Computed values

Calculations on Y2PtAs2 [Ibam] with r²SCAN yield a magnetic moment of 0.00 μB/atom.
Calculations on Au2ZrTiO5 [P-1] with r2SCAN+U yield a calculated band gap of 1.46 eV.
With G₀W₀@r2SCAN, we obtain for CuCr4VS8 [F-43m] (start: r²SCAN) a band gap by G0W0 from r2SCAN of 0.89 eV, a least direct gap within one spin by G0W0 from r2SCAN of 1.07 eV, a splitting of the conduction edge between the spins by G0W0 from r2SCAN of 0.48 eV and a splitting of the valence edge between the spins by G0W0 from r2SCAN of 0.44 eV.
With GGA-PBEsol, we obtain for a HfNbMn4(0001) slab [P6_3mc] a surface energy of 3.19 J/m2.